compound & space group & system & functional & remark & result \\
\hline
B6N3AsP2 & Cm, No. 8 & +1% (001) biaxial strain & DFT-PBEsol & - & unit-cell edge length a 15.35 Å; length of lattice vector b 2.923 Å; length of lattice vector c 4.813 Å; volumetric mass density 3.748 g/cm3; mean distance to the closest neighbouring atom 1.690 Å; shortest center-to-vertex distance in the B coordination polyhedron 1.571 Å \\
AgZr2 & I4/mmm, No. 139 & under 3 GPa & DFT-PBEsol & - & D(E) averaged from about 0.2 eV below to about 0.2 eV above EF 0.674 states/eV per atom; avg. Fermi velocity vF 4.114 10⁵ m/s; directionally averaged bare plasma frequency 4.382 eV; basal-plane Drude plasma energy ħω_p 4.222 eV; ħω_p,c 4.685 eV; orientation-averaged ρλ product 12.92 10⁻¹⁶ Ω m² \\
W2TiTa & Pmmm, No. 47 & - & rSCAN & doubtful: it includes the strain energy of another functional's geometry & E_form 0.00 eV atom⁻¹ \\
SnZrSr2O6 & Fm-3m, No. 225 & - & DFT-PBEsol & - & V/N 13.7 A^3/atom \\